Simulation summary

Compound & Space group & Case & Functional & Remark & Result & experimental value \\
\hline
layered hexagonal (held flat) Ga0.75Sc0.25N with O on 12.5% of the anion sites and compensating vacancies on 4.17% of the cation sites & - & stress-free, one quasi-random Ga34Sc12N42O6 cell & DFT-PBEsol & not checked against measurements & energy relative to the wurtzite phase 219.8 meV per formula unit & - \\
C$_{2}$H$_{4}$* → 2 CH$_{2}$* on Ru(10$\bar{1}$5) & - & - & rev-vdW-DF2 & not checked against measurements & energy change of the surface reaction, each species adsorbed on its own 0.13 eV & - \\
conversion of adsorbed Ti(N(CH$_{3}$)$_{2}$)2Cl$_{2}$ and AlI$_{2}$ species into adsorbed Ti(N(CH$_{3}$)$_{2}$)2Cl and AlClI$_{2}$ species on γ-TiAl(110) with Al termination & - & - & rev-vdW-DF2 & - & Ti-Cl bond length in the transition state (breaking bond) 3.41 Å; Cl-Al bond length in the transition state (forming bond) 3.81 Å; ν$_{imag}$ of the transition state (magnitude, slab frozen) 78 cm-1; net atomic Bader charges summed over the adsorbate in the transition state -2.66 e; ZPE correction to the forward barrier -0.03 eV & - \\
low-density amorphous InGaZnO$_{4}$ (5.53 g/cm³) & - & O atom (bonded to 2 In, 1 Ga and 1 Zn; 3.57 Å from the defect) at an O vacancy (charge 0; the missing O was bonded to 2 In and 2 Ga; nearest metals Ga at 1.7 Å, In at 1.8 Å, In at 2.4 Å, Ga at 2.5 Å and In at 3.3 Å) & DFT-r2SCAN & such values missed their lab check; a learned potential made the glass & C_Q(¹⁷O) 3.74 MHz; EFG asymmetry parameter η 0.26 & - \\
O vacancy decorated with 2 H atoms near the amorphous HfO$_{2}$/amorphous In$_{3}$GaZn$_{2}$O$_{8}$ interface & - & 0.5 Å into the a-In$_{3}$GaZn$_{2}$O$_{8}$ from interface 2 & TASK & one site in one model; one charge is only metastable; the glass itself may hold the carrier; the same calculation in HSE06 missed its lab check & E(+2/0) − E$_{V}$, with E$_{V}$ of amorphous In$_{3}$GaZn$_{2}$O$_{8}$ 2.44 eV & - \\
ditantalum nitride (Ta$_{2}$N) & P$\bar{3}$1m & H$_{i}$ migration & DFT-r2SCAN & not checked against measurements; reaching this path from the most stable site may cost more & classical (001) in-plane migration barrier (no ZPE) 0.45 eV; ZPE-corrected diffusion barrier in the (001) plane 0.54 eV & - \\
a free-standing (100) film of 6 cation layers cut from monoclinic (P21/c) ZrO2 & - & with 2 × (O replaced by 2 F) on each face per 28 Å² cell & one-shot HSE06 on r²SCAN+rVV10 orbitals and geometries & not checked against measurements; the k-mesh can miss a band edge & two-surface average ionization energy (IE) 8.21 eV; EA (average of both surfaces) 2.92 eV; computed VBM–CBM gap (counting any surface states) 5.30 eV & - \\
cleavage of the Si-O bond in Si(SiH$_{3}$)$_{3}$-OH (Si cluster model) by aqueous HF & - & 3 additional explicit H₂O, etchant at 1 mol L⁻¹, associative reaction path & ωB97M-V/C-PCM//B3LYP-D4 & this method missed its lab check; in ωB97M-V/SMD it lies below a neighboring minimum, so is no barrier from that side & Gibbs energy change from the separated reactants to transition state 2 (Si–O bond scission accompanied by 2 hydrogen transfers) at 25 °C 72.5 kJ/mol & - \\
an isolated pair of neutral Kr and Ba atoms & - & lowest electronic state found, head-on collision, by centre-of-mass energy & scalar-relativistic ωB97M-V & not checked against measurements & turning-point distance for a collision energy of 1 eV 2.714 Å; turning-point distance for a collision energy of 3 eV 2.372 Å; turning-point distance for a collision energy of 10 eV 1.998 Å; turning-point distance for a collision energy of 30 eV 1.653 Å; turning-point distance for a collision energy of 100 eV 1.280 Å; turning-point distance for a collision energy of 300 eV 0.965 Å & - \\
bare Cu$_{2}$O(111) surface & - & ligand transfer O* + SOCl2 → O-SOCl* + Cl*, which hands Cl to a top Cu atom (originally bonded to 1 O), A = 1.24 nm² per surface cell & RPBE//r²SCAN+rVV10 & not checked against measurements & binding energy of the reactant on the surface before reaction (negative if bound) 0.03 eV; reaction energy ΔE$_{r}$ from the isolated reactants to the product -1.46 eV & - \\
clean Pt(111) & - & reaction HfCl4 → HfCl3* + Cl*, slab cell with a surface area of 1.07 nm² & r²SCAN+rVV10 & its electronic state is in doubt & q$_{Bader}$ of the reacting Pt atom at the transition state -0.34 e; q$_{Bader}$ of the reacting Hf atom at the transition state 2.29 e; q$_{Bader}$ of the reacting Cl atom at the transition state -0.38 e & - \\
silicon (001)-2x1 passivated with hydrogen except at the sites involved & - & reaction Si2Cl6(g) → Si2Cl5* + Cl* (dissociative adsorption) at the two atoms of one dimer (bare Si and bare Si), lateral cell size 2.36 nm² & r²SCAN+rVV10 & its k-points omit Γ, so the gap may be too wide & computed HOMO–LUMO gap of the thin slab before reaction (including surface states) 1.17 eV; computed band gap of the thin slab at the transition state (surface states included) 1.12 eV; computed final-state thin-slab band gap (products adsorbed, surface states included) 1.96 eV & - \\
adsorbed AlHCl$_{2}$ on Cu(111) & - & - & detailed balance with unit sticking on RPBE//rev-vdW-DF2 & the same calculation in rev-vdW-DF2 missed its lab check on binding energies & log10 of the desorption rate constant in s⁻¹ at 200 °C 10.4; log10 of the desorption rate constant in s⁻¹ at 300 °C 11.4; log10 of the desorption rate constant in s⁻¹ at 400 °C 12.1 & - \\
zinc oxide (ZnO) & P6$_{3}$mc & Ca substituting for Zn at the I2 intrinsic stacking fault on (0001), defect charge of 0 & PBEsol on r²SCAN geometries & not checked against measurements & E$_{seg}$ at the site nearest the fault plane, negative for binding 0.028 eV; E$_{seg}$ at the most stable site near the fault, negative for binding -0.004 eV & - \\
Si$_{0.5}$Ge$_{0.5}$(100)-(2×1) surface, each dimer atom capped by one F & - & etch step F(g) → F (on the site's own Ge), with the surface's Ge-F parted (the first reaction of F• near the Ge-Si back bond of (*Si)GeF3; once the site has reacted with 2 F2), initial bond lengths at one Ge site: Ge–F 1.70, 1.74, 1.75 Å, Ge–Si 2.38 Å, cell area 1.22 nm² & HSE06-D3(BJ)//r²SCAN+rVV10 & not checked against measurements; its electronic state is in doubt; one random arrangement of the alloy & reaction energy ΔE$_{r}$ from the isolated reactants to the product -3.28 eV & - \\
Ga-doped 4H-SiC (P6₃mc, 3.0×10²¹ cm⁻³, 6.25% of Si sites substituted) & - & neutral dopant in a periodic supercell, hexagonal site with 4 C neighbors, undoped r2SCAN lattice parameters, 3m site symmetry, without SOC & DFT-r2SCAN & not checked against measurements & computed band gap E$_{g}$ of the undoped host 2.605 eV & - \\
m-hafnium oxide & - & manganese-on-hafnium substitution (MnHf), charge -2, spin 5/2, about C1 symmetry, nucleus: O with 2 Hf at 1.98 to 2.05 Å and 1 Mn at 2.11 Å, 2.11 Å from the atom with the most spin & r²SCAN on HSE06 geometries & - & net spin within the atom's Voronoi cell 0.054 electrons & - \\
overlayer of SiCl on Si-terminated Mo$_{5}$Si$_{3}$(110) & - & lateral cell area: 1.01 nm² & optB88-vdW//rev-vdW-DF2 & not checked against measurements & adlayer energy of formation normalized per adsorbate, 1.0 adsorbates per nm², reference gases SiH$_{4}$, HCl and H$_{2}$ -1.44 eV; adlayer energy of formation normalized per adsorbate, 2.0 adsorbates per nm², reference gases SiH$_{4}$, HCl and H$_{2}$ -1.43 eV; adlayer energy of formation normalized per adsorbate, 3.0 adsorbates per nm², reference gases SiH$_{4}$, HCl and H$_{2}$ -1.43 eV; adlayer energy of formation normalized per adsorbate, 4.0 adsorbates per nm², reference gases SiH$_{4}$, HCl and H$_{2}$ -1.38 eV; adlayer energy of formation normalized per adsorbate, 6.0 adsorbates per nm², reference gases SiH$_{4}$, HCl and H$_{2}$ -1.40 eV; adlayer energy of formation normalized per adsorbate, 7.0 adsorbates per nm², reference gases SiH$_{4}$, HCl and H$_{2}$ -1.29 eV & - \\
Al-site Cl at the commensurate RuAl(110)/TiN(111) heterointerface, Ti-terminated on the TiN side & - & 1 solute per 1.64 nm², 13:21 surface unit cell match, twist angle 11.3°, TiN strain 1.7% and -1.2% & DFT-r2SCAN & this method missed its lab check; an idealized interface, with no sites tried inside the TiN; a lower, rearranged form isn't counted; the conductor would break within itself first & Rice-Wang embrittlement energy per solute atom, signed negative for embrittlers and positive for cohesion enhancers, solute ending up on the RuAl fracture surface -2.27 eV; ΔW$_{sep}$/A, solute on the RuAl fracture surface -0.22 J/m² & - \\
H2O adsorbed on W(110), with half a layer of O in threefold hollows (2×1) & - & coverage 0.88 per nm², intact & RPA@PBEsol//r²SCAN+rVV10 & not checked against measurements & adsorption energy E$_{ads}$ (negative = exothermic) -0.56 eV & - \\
amorphous silicon oxycarbide with 9% C and no H (modelled as Si42C10O64) & - & reaction Si-O + HCl → Si-Cl + H-O of one molecule with one Si-O bond, at one 1.63 Å bond picked as typical, with the attacked Si bonded to 4 O, and the leaving O to 2 Si at an angle of 134° to the bond & PBE0-D3(BJ) on r²SCAN+rVV10 geometries & barely checked against measurements; the glass is a bond-switching model; probably about 0.2 eV too low, to judge by coupled cluster on molecules; the attacked bond doesn't fully break & ΔE‡ (relative to the separated gas molecule and glass) 1.61 eV; activation energy relative to the molecule's lowest-energy state next to the bond 0.67 eV & - \\
cubic yttrium oxide & Ia$\bar{3}$ & tantalum-on-yttrium substitution (TaY), substitutional on Wyckoff letter d (multiplicity 24), surrounded by 6 oxygen atoms averaging 2.28 Å away & DD-RSH-CAM & a charge may not be stable & 300 K emission peak width (FWHM) for capture of a VBM hole by the +1 charge state 0.76 eV & - \\
amorphous InGaZnO_x (In/Ga/Zn molar ratio 4/1/1) & - & O atom (bonded to 2 In and 1 Ga; 2.82 Å from the defect) at an O vacancy holding one H (charge +1; as H on metal; the missing O was bonded to 4 In; nearest metals In at 2.0 Å, In at 2.3 Å, In at 2.6 Å, In at 2.6 Å and In at 3.5 Å) & DFT-r2SCAN & not checked against measurements; a learned potential made the glass; without the cell's charged background, about 0.2 eV higher per unit of positive charge; with the core hole its sign may differ & initial-state ΔBE(O 1s) vs. the O mean in the defect-free film -0.03 eV; O 1s BE shift (initial state only, same atom, defective minus pristine) -0.01 eV & - \\
tungsten disilicide (WSi$_{2}$) & I4/mmm & (101) slab, outer planes as cut: Si/W/Si/Si at depths of 0.0/1.0/2.0/3.0 Å, axes: 3.2 × 3.2 × 7.9 Å & r²SCAN+rVV10//rev-vdW-DF2 & not checked against measurements & work function 5.17 eV & WSi2 (I4/mmm): work function = 4.7 eV (approximate mid-value of reported values) \\
V_O near the a-Al$_{2}$O$_{3}$/a-In$_{3}$GaZn$_{2}$O$_{8}$ interface & - & 2.6 Å into the amorphous In3GaZn2O8 from interface 1, total charge +1, reaction: H in the O vacancy → the vacancy + H on a nearby anion & HISS + transition-state theory with a kT/h prefactor & one path at one site in one model; an end point may not be fully relaxed; more than one step, with one saddle converged; the products have a lower arrangement; not checked against measurements & decadic logarithm of the ZPVE-corrected rate constant of the reverse reaction in s⁻¹ at 125 °C -3.6; decadic logarithm of the ZPVE-corrected rate constant of the reverse reaction in s⁻¹ at 400 °C 3.4 & - \\
gaseous CH2CNH & - & - & PBE0-D3(BJ) & - & dipole moment μ 1.45 D; ε$_{HOMO}$ -6.97 eV; computed HOMO-LUMO gap (E$_{LUMO}$ − E$_{HOMO}$) 6.76 eV; zero-point vibrational energy (ZPVE) 115.3 kJ/mol; standard-state entropy at 298 K 250 J/(mol K) & - \\
CpH adsorbed on Al/Ni-terminated NiAl(110) precovered with 6.4 Al(CH3) per nm² & - & lateral cell area: 0.94 nm² & r²SCAN+rVV10//rev-vdW-DF2 & the same calculation in rev-vdW-DF2 missed its lab check on clean surfaces; it binds differently on the clean surface & change in adsorption energy relative to the clean surface (positive = weaker binding) 0.65 eV & - \\
the reaction H2O* → OH* + H* on Co(0001) & - & - & optB88-vdW//rev-vdW-DF2 & not checked against measurements & energy change of the surface reaction, each species adsorbed on its own -0.66 eV & - \\
adsorbed HCN on the Si-terminated (011) facet of PtSi (axes chosen so that b < a < c) & - & - & r²SCAN+rVV10//rev-vdW-DF2 & the same calculation in rev-vdW-DF2 missed its lab check & E$_{ads}$ (negative if bound) -1.40 eV; formation energy referenced to gas-phase CH$_{4}$, NH$_{3}$ and H$_{2}$ 2.19 eV & - \\
gas-phase dissociation OtBu → tBu + O & - & parent molecule: tert-butoxyl radical & PBE0-D3(BJ)//ωB97X-D3(BJ) & not checked against measurements & bond strength (BDE, 0 K) 3.85 eV & - \\
amorphous InGaZnO_x (In/Ga/Zn molar ratio 1/1/4) & - & Zn atom (bonded to 4 O at 1.91 to 2.01 Å), defect-free quenched configuration #2 & DFT-r2SCAN & such values missed their lab check; a learned potential made the glass & C_Q (e²qQ/h) of ⁶⁷Zn 16.2 MHz; EFG asymmetry parameter η 0.49 & - \\
free-standing 1T-HfS$_{2}$ monolayer with F at the S site & - & - & rev-vdW-DF2 & depends on the cell's size; not checked against measurements & charge-neutral formation energy with respect to F$_{2}$ gas and α-sulfur -2.10 eV & - \\